DFT results

Calculations on Bi2MgFeO6 (R3) with r2SCAN+U yield a size of the spin moment per iron atom with spin-orbit interaction included of 3.92 Bohr magnetons.